DFT results

Compound	Space group	Case	Functional	Remark	Result
(2×2)-O/Ru(0001) (0.25 ML, hcp hollow)	-	surface O atom (bonded to 3 Ru, and to Nb of the adsorbate; 0.1 Å above the adsorbate-free surface's top heavy atom) beside intact adsorbed NbCl5, adsorption density 0.99 nm⁻²	r2SCAN ΔSCF on r2SCAN+rVV10 geometries	its lab check passed, but had no case like this	core-level O 1s binding energy (from the Fermi level, calibrated to one measured line) 530.92 eV
the reaction Co(EtCp)2* → Co(cyclo[C(CHCH3)CHCHCHCH])(EtCp)* + H* on Si-terminated CoSi2(111) precovered with 8.1 H per nm²	-	1.49 nm² cell	r2SCAN+rVV10//rev-vdW-DF2	the same calculation in rev-vdW-DF2 missed its lab check on clean surfaces' barriers; the layer has a lower arrangement that the search missed; it binds differently on the clean surface	energy of the transition state less that on the clean surface, both relative to the gas 0.48 eV
bilayer of GaSe-type GaInS2 (S-In-Ga-S from the bottom) on GaSe-type GaInS2 (S-Ga-In-S from the bottom) in AbbA BaaB stacking	-	stacking sequence read from the bottom up, capital letters denote anions	HSE06 on r2SCAN+rVV10 geometries	not checked against measurements	valence band maximum relative to the vacuum above (at 0.21 of the way from Γ to K) -6.419 eV; share of the valence band maximum on layer 1 from the bottom 50 %; share of the valence band maximum on layer 2 from the bottom 50 %; conduction band minimum relative to the vacuum above (at Γ) -3.930 eV; share of the conduction band minimum on layer 1 from the bottom 50 %; share of the conduction band minimum on layer 2 from the bottom 50 %
heavily doped InP (F-43m) with 3.12% substitution of In by Sc ([Sc] = 6.1×10²⁰ cm⁻³)	-	neutral dopants in a periodic supercell, lattice constants fixed at the undoped r2SCAN+rVV10 values, without SOC	TASK on r2SCAN geometries	not checked against measurements	band velocity relative to the undoped band's (corrected for the array's band folding, conduction band, at the level that one electron per dopant would reach) 0.79; spectral weight kept by the unfolded band (conduction band, at the level that one electron per dopant would reach) 79 %; share of the band on Sc (conduction band, at the level that one electron per dopant would reach) 15 %; share of the band on the replaced atom before doping (conduction band, at the level that one electron per dopant would reach) 1.7 %
Sr:HfO2, monoclinic P21/c, with Sr on 3.12% of cation sites, compensating V_O on 1.56% and uncompensated V_O on 3.12% of O sites	-	zero external stress, random alloy modelled by one Hf31SrO61 SQS	r2SCAN+rVV10	-	density 9.991 g/cm³; effective polar phonon frequency 344 cm-1
reaction RuCp2* → Ru(Cp)* + (Cp)* on Al-terminated RuAl(100) precovered with 22.3 Ru per nm²	-	lateral cell area: 1.61 nm²	harmonic transition-state theory on rev-vdW-DF2	this method missed its lab check on clean surfaces' barriers; an adsorbate's ring lies on the surface, and has nearly left its metal; it may split as it lands; the program warned about an electronic state; the search may have missed a lower arrangement of the layer; may be too fast, as any rise to the separated fragments isn't counted	log10 of the forward rate constant in s⁻¹ (200 °C) 11.6; log10 of the forward rate constant in s⁻¹ (300 °C) 11.8; log10 of the forward rate constant in s⁻¹ (400 °C) 11.9
amorphous In-Ga-Zn oxide (In:Ga:Zn = 5:1:6)	-	90 O atoms, defect-free, quenched sample 5	r2SCAN with semicore states	such values missed their lab check; a learned potential made the glass	mean size of the quadrupole coupling C_Q of ¹⁷O (over all) 3.05 MHz; mean size of the quadrupole coupling C_Q of ¹⁷O (over the 24 bonded to 3 metals) 4.44 MHz; mean size of the quadrupole coupling C_Q of ¹⁷O (over the 66 bonded to 4 metals) 2.55 MHz
first TS of Si-N bond scission by H3PO4 in aqueous solution (Si(NH2)3-NH2 cluster model of silicon nitride)	-	4 further explicit waters, etchant at 1 mol/L, associative path; at this point: Si-O forms	ωB97M-V/SMD//B3LYP-D4	-	Si-N Wiberg bond order (bond to the leaving group) 0.88; intrinsic atomic orbital charge on the central Si 1.78 e; intrinsic atomic orbital charge on the leaving N -1.04 e; Si-O Wiberg bond order (forming bond) 0.06
β-silicon nitride	P6_3/m	platinum interstitial (Pt_i), neutral charge state, defect density 1×10²⁰ cm⁻³	HSE06 (partly with r2SCAN force constants) + T-matrix and Boltzmann transport	the same calculation in r2SCAN missed its lab check; may not be converged in the phonon mesh; the change in the bonds probably reaches beyond the atoms calculated; this method makes the pure crystal's conductivity far too high	lattice thermal conductivity at 300 K (perpendicular to c) 69.0 W/(m K); lattice thermal conductivity at 300 K (along c) 169 W/(m K)
(10-10) surface of AlN with one NH2 group bound to each outermost aluminum atom and one hydrogen atom to each outermost nitrogen atom	-	Cl atom (bonded to Al; accepting 3 H bonds from N; one of 2 alike) of intact adsorbed AlCl3, adsorption density 1.08 nm⁻²	r2SCAN ΔSCF on r2SCAN+rVV10 geometries	not checked against measurements	core-level Cl 2p3/2 binding-energy shift (relative to Cl bonded to Al in gaseous AlCl3) -4.27 eV; initial-state part of the Cl 2p3/2 shift (relative to Cl bonded to Al in gaseous AlCl3) -2.80 eV; final-state (screening) part of the Cl 2p3/2 shift (relative to Cl bonded to Al in gaseous AlCl3) -1.47 eV
cubic BN (boron nitride)	F-43m	magnesium atom occupying a boron lattice site neighboring a carbon atom occupying a nitrogen lattice site (Mg_B–C_N), charge +1, spin 1/2, about C1 symmetry, nucleus: N with 4 B at 1.55 to 1.58 Å, 2.39 Å from the atom with the most spin	r2SCAN on HSE06 geometries	probably depends on the cell's size; in a test radical the isotropic part was over 25% off the all-electron value	isotropic ¹⁴N hyperfine coupling a 4.71 MHz; axial ¹⁴N hyperfine coupling b (A∥ = a + 2b) 3.11 MHz
a single W adatom at a B step (with a triangular microfacet) of Ir(111)	-	-	transition-state theory on r2SCAN+rVV10	this method missed its lab check on barriers; the search for paths was incomplete; the adatom is metastable, as it's lower once it enters or rearranges the surface; a saddle lies slightly off the traced path; the prefactor is assumed, and may be tenfold off	rate per path of descending the step by exchange (25 °C) 1.6e+06 s⁻¹; rate per path of descending the step by exchange (100 °C) 3e+07 s⁻¹; rate per path of descending the step by exchange (250 °C) 8.1e+08 s⁻¹; rate per path of descending the step by exchange (400 °C) 5e+09 s⁻¹
unsupported 8-cation-layer (101) slab cleaved from ferroelectric o-HfO2 (Pca21)	-	polar c axis, 1 O²⁻ moved from the negative face to the positive face per 1×2 surface supercell of 73 Å²	PBEsol on r2SCAN+rVV10 geometries	not checked against measurements; the bare film is only metastable	energy change from the bare film (per pair of charges put on the faces, negative if favorable) -1.719 eV
reconstructed a-Al2O3 surface with F	-	recoil ejection of AlF from the surface, outward normal recoil on the AlF moiety as a whole, bridging ligands shared with neighbours included, surface coordination 3 Al-O/1 F-Al, Al 2.74 Å down from the highest atom, 1.11 nm² surface cell, 0 K	RPBE on r2SCAN geometries	not checked against measurements; a learned potential made the glass	frozen-atom removal energy (to take neutral AlF far away with every atom frozen) 11.25 eV
reaction in water in which HO2⁻ retains its O–O bond while cleaving the Si–O bond of a Si(OSiH3)3-OSiH3 cluster used to model SiO2	-	1 M etchant, 3 more waters treated explicitly, associative channel	ωB97M-V/SMD//B3LYP-D4	this method missed its lab check	electronic energy of the reactant complex relative to the separated reactants -31.9 kJ/mol; electronic energy of the first transition state relative to the separated reactants (Si-O forms) -36.0 kJ/mol; electronic energy of the intermediate relative to the separated reactants (adduct) -78.3 kJ/mol; electronic energy of the second transition state relative to the separated reactants (Si-O breaks and H transfer) -23.2 kJ/mol; electronic energy of the product complex relative to the separated reactants -50.2 kJ/mol
aqueous-phase scission of the indium–antimony bond in In(OH)2(H2O)-SbH2 (a molecular model for InSb) by HBr	-	3 additional explicit water molecules, 1 M preassociated etchant, incoming ligand binds to the metal first	ωB97M-V/SMD//B3LYP-D4	this method missed its lab check; the metal has fewer neighbors than in many solids, so may react far more easily than its film; the metal may hold too few waters; ωB97M-V's barriers on metals are below measured ones	Gibbs energy barrier at 25 °C (largest rise from the reactants or any minimum reached first) 133.2 kJ/mol; log10 of the Eyring rate per bond in s⁻¹ (25 °C, 1 mol/L of preassociated etchant) -10.5
WSi2	I4/mmm	Ge migration by the vacancy mechanism, on Si's site, paired with a vacancy of Si	optB86b-vdW on r2SCAN geometries	not checked against measurements; activation energies built on it missed their lab check	migration barrier (within the (001) plane) 0.73 eV; upper bound on the migration barrier (in all three dimensions) 1.24 eV; top of the highest hop in which the guest moves (above the lowest guest-vacancy pair) 0.49 eV
Ga–O bond-breaking reaction between the Ga silicate model cluster [Ga(OH)3-OSi(OH)3]⁻ and OH⁻ in aqueous medium	-	1 M etchant, +3 explicit H2O, hydrolytic cleavage	ωB97M-V/C-PCM//B3LYP-D4	this method missed its lab check; continuum solvation is poor at so high a charge; includes the metal's uptake of water; the metal may hold too few waters; forms with a further bridge, which can be much lower, were left out	Gibbs energy of the transition state relative to the separated reactants (Ga-O breaks, 25 °C) 26.2 kJ/mol
non-crystalline Ga-Zn oxide of metal composition Ga:Zn = 5:1	-	H on metal at an O vacancy holding one H (charge -1; with two electrons trapped on metals)	LAK on r2SCAN geometries	such values missed their lab check, which had only other elements; a learned potential made the glass; some sites include a lasting rearrangement of the glass	size of the quadrupole coupling C_Q of ²H (mean over the 8 sites where it's bonded to 1 Ga and 1 Zn) 0.067 MHz
amorphous In-Ga-Zn oxide (In:Ga:Zn = 2:3:1)	-	Ga atom (bonded to 4 O; 2.93 Å from the defect) at an O vacancy holding two H (charge +2; as one H on metal and a hydroxyl; the missing O was bonded to 2 In and 1 Ga; nearest metals Ga at 1.8 Å, In at 2.1 Å, In at 2.5 Å, Ga at 2.9 Å and Zn at 3.1 Å)	HSE06 on r2SCAN geometries	such values missed their lab check; a learned potential made the glass	quadrupole coupling C_Q of ⁷¹Ga 8.8 MHz
a single Ir adatom on bare tetragonal W2N(001), of the β-Mo2N type	-	-	transition-state theory on RPBE with rev-vdW-DF2's prefactor	the same calculation in r2SCAN+rVV10 missed its lab check on barriers; the adatom is only metastable, as it can enter the surface; the adatom is metastable, as it's lower once it enters or rearranges the surface; the surface is metastable, as it has a lower form	rate per path of hopping in the easiest direction (25 °C) 2.7e-14 s⁻¹; rate per path of hopping in the easiest direction (100 °C) 3.9e-09 s⁻¹; rate per path of hopping in the easiest direction (250 °C) 0.0030 s⁻¹; rate per path of hopping in the easiest direction (400 °C) 5.5 s⁻¹
wurtzite gallium(III) nitride	-	beryllium interstitial neighboring a manganese atom occupying a gallium lattice site (Be_i–Mn_Ga), energetically preferred configuration in each charge state	HSE	not checked against measurements	lowest principal value of the elastic dipole (positive if it expands the crystal) (charge +1, Fermi level at the valence band top) 8.1 eV; middle principal value of the elastic dipole (positive if it expands the crystal) (charge +1, Fermi level at the valence band top) 10.6 eV; highest principal value of the elastic dipole (positive if it expands the crystal) (charge +1, Fermi level at the valence band top) 14.2 eV
hexagonal Re (rhenium)	P6_3/mmc	pure shear stress on the (10-10) plane in the [-12-10] direction	r²SCAN	in r2SCAN the structure is unstable, or nearly so, even before it's strained	shortest Re-Re distance (among the unstrained crystal's neighbours, at the highest stress) 2.67 Å; longest Re-Re distance (among the unstrained crystal's neighbours, at the highest stress) 2.99 Å
clean Si0.5Ge0.5(100)-p(2×2) with buckled dimers	-	Si atom (in Cl5Si2; bonded to 3 Cl and Si) of reacted Si2Cl6 (split into Cl5Si2 (on Ge) and Cl (on Si)), adsorption density 0.82 nm⁻²	PBEsol ΔSCF on r2SCAN+rVV10 geometries	its lab check passed, but had no case like this; one random arrangement of the alloy; other products may be lower	core-level Si 2p3/2 binding energy (from the vacuum level of the adsorbate-free surface, calibrated to one measured line) 107.56 eV; core-level Si 2p3/2 binding-energy shift (relative to the substrate's own line) 3.27 eV
free-standing (001) slab of antipolar orthorhombic (Pbca) ZrO2 with 6 cation layers	-	10.1 × 5.3 × 5.1 Å cell setting, bare surfaces, 1 Zr replaced by Sr in the 2nd cation layer and 1 O removed from the slab per 53 Å² cell	r2SCAN on r2SCAN+rVV10 geometries	the same calculation in r2SCAN+rVV10 missed its lab check; includes a lasting rearrangement of the host; the doped film is only metastable with the dopants in the middle; includes a rearrangement of a face with the dopants in the middle	segregation energy from the film's middle (negative if favorable) -1.187 eV per Sr
bulk CuBr	F-43m	etch reaction CuBr(s) + 2 CO(g) → CuBr(CO)2(g)	ωB97M-V//r2SCAN+rVV10	only r2SCAN+rVV10 has a lab check's verdict	overall reaction energy per atom removed 0.57 eV
bare WC(0001), ending in W	-	ordered monolayer of the amine C18H39N (R-NH2 → RNH2*, R = octadecyl), 4.55 molecules per nm², 1 per cell	rev-vdW-DF2	-	number of gauche bonds in the tails 0 per cell; mean number of bonds to the surface 1 per molecule; bond length from the molecule's N to the surface's W 2.32 Å
amorphous In-Ga-Zn oxide (In:Ga:Zn = 5:1:3)	-	O atom (bonded to 3 In and 1 Zn at 2.01 to 2.29 Å), defect-free, quenched sample 5	r2SCAN with semicore states	such values missed their lab check; a learned potential made the glass	quadrupole coupling C_Q of ¹⁷O 2.02 MHz
non-crystalline In-Zn oxide of metal composition In:Zn = 1:3	-	O atom (bonded to 4 Zn; 3.05 Å from the defect) at an O vacancy (charge 0; the missing O was bonded to 1 In and 3 Zn; nearest metals Zn at 1.6 Å, Zn at 1.8 Å, Zn at 1.8 Å, In at 2.6 Å and Zn at 3.1 Å)	HSE06 on r2SCAN geometries	such values missed their lab check; a learned potential made the glass	quadrupole coupling C_Q of ¹⁷O -2.35 MHz
molybdenite (molybdenum disulphide)	P6_3/mmc	nitrogen atom occupying a sulfur lattice site neighboring a fluorine atom occupying a sulfur lattice site (N_S–F_S), 2H polytype, at the measured lattice, charge 0, C3v symmetry, local vibrational mode: the 2nd highest of 3, 2-fold degenerate	RPBE	-	harmonic wavenumber 599 cm-1
aqueous reaction H3PO4 + Al(OH)2(NHAlF2(H2O))(H2O) → P(O)(OH)2(OAlF2(H2O)) + Al(OH)2(NH2)(H2O)	-	undissociated species, c = 1 mol/L, pure H2O as implicit solvent only	LC-ωPBE-D3(BJ)/SMD//B3LYP-D4	checked against only a few measurements	Gibbs energy of reaction at 25 °C -60.8 kJ/mol
amorphous Ga2O3	-	O atom (neighbours Ga at 1.86 Å (which has 5 O), Ga at 1.86 Å (4 O), Ga at 1.89 Å (5 O)), quenched sample no. 8, free of defects, convolved with a 1 eV broadening function, energies calibrated on the observed peak of ZnO	LAK with a full core hole on r2SCAN geometries	not checked against measurements; a learned potential made the glass	peak cross-section of the O K-edge absorption (1st of 3 peaks) 1.18 Mb; peak cross-section of the O K-edge absorption (2nd of 3 peaks) 0.98 Mb; peak cross-section of the O K-edge absorption (3rd of 3 peaks) 0.80 Mb